Simulation summary

one antimony atom on an unsupported 1T-HfS2 monolayer with two sulfur vacancies, one on each side, at the closest possible distance, at the top of the penetration barrier by r²SCAN+rVV10 (remark: the spin state depends on the k-mesh) → Hirshfeld spin moment of Sb 0.00 μB, net spin moment 1 μB